Simulation summary

[HSEsol] CaPbTe2 [P4/mmm] (remark: doubtful: it includes the strain energy of another functional's geometry): energy of mixing from CaTe and PbTe in the Fm-3m structure = 58.14 meV/atom
[PBEsol] Ca1 Pb3 Te4 [Pm3̄m] (remark: doubtful): energy of mixing from CaTe and PbTe in the Fm-3m structure = 9.518 meV/atom